Calculated properties

Crystal  Method  Remark  Static dielectric constant
amorphous Zr38Ta37Ti25 oxide  r2SCAN  a learned potential made the glass  22.651
a-Si0.41C0.31H0.15N0.13 (density 2.603 g/cm³)  r2SCAN  a learned potential made the glass  9.614
a-Al0.62B0.2Si0.11Ca0.07O1.52  r2SCAN  a learned potential made the glass  7.335
amorphous Ti84Te16 oxide  r2SCAN  a learned potential made the glass  26.385
amorphous Al76Si12Zr12 oxide  r2SCAN  a learned potential made the glass  9.707
a-Zr0.75Al0.18Ta0.07O1.945  r2SCAN  a learned potential made the glass  22.170
a-S58Se21Si21  r2SCAN  a learned potential made the glass  5.056
a-Y0.56Zr0.44O1.72  r2SCAN  a learned potential made the glass  21.896
a-B0.46Al0.28Si0.26OxNy (N/(N+O) = 0.5)  r2SCAN  a learned potential made the glass  6.560
a-Zn0.48In0.35Ga0.17O1.26  r2SCAN  a learned potential made the glass  13.607
a-Ge12S79Si9  r2SCAN  a learned potential made the glass  4.972
a-Al0.33Ge0.28Si0.26La0.13O1.77  r2SCAN  a learned potential made the glass  8.800
amorphous Ta54Lu35Al11 oxide  r2SCAN  a learned potential made the glass  15.940
a-Si0.82Mg0.18OxNy (N/(N+O) = 0.14)  r2SCAN  a learned potential made the glass  5.630
amorphous Si83La17 oxynitride with 66% N  r2SCAN  a learned potential made the glass  10.987
melt-quenched amorphous 78.6Al2O3–21.4ZrO2 (mol%)  r2SCAN  a learned potential made the glass  10.267
a-In0.62Zn0.2Sn0.18O1.49  r2SCAN  a learned potential made the glass  15.726
a-Al0.62Zr0.24Hf0.14O1.69  r2SCAN  a learned potential made the glass  14.754
a-Si0.68P0.15Li0.09Zr0.08O1.94  r2SCAN  a learned potential made the glass  4.844
amorphous Si66Al18La16 oxynitride with 59% N  r2SCAN  a learned potential made the glass  10.529
a-As28Ge8S5Se59  r2SCAN  a learned potential made the glass  9.922
a-Ge25Se38Te37  r2SCAN+rVV10  a learned potential made the glass  15.5
a-Ga21Ge39Se40  r2SCAN  a learned potential made the glass  18.997
a-B0.39Zn0.39Si0.22O1.415  r2SCAN  a learned potential made the glass  6.756
a-Zr0.7Si0.3O2  r2SCAN  a learned potential made the glass  15.787
a-Si0.5Ba0.33Ti0.17O1.67  r2SCAN  a learned potential made the glass  10.178
a-Ge27Te73  r2SCAN  a learned potential made the glass  26.283
melt-quenched amorphous 68.8HfO2–20.1ZrO2–5.8Y2O3–5.3TiO2 (mol%)  r2SCAN  a learned potential made the glass  20.839
a-Ge14Se56Te30  r2SCAN  a learned potential made the glass  14.950
a-Sn0.68In0.21Zn0.11O1.785  r2SCAN  a learned potential made the glass  15.228
a-Hf0.54La0.46OxNy (N/(N+O) = 0.15)  r2SCAN  a learned potential made the glass  22.481
a-Al0.48Ge0.4Zr0.12O1.76  r2SCAN  a learned potential made the glass  10.322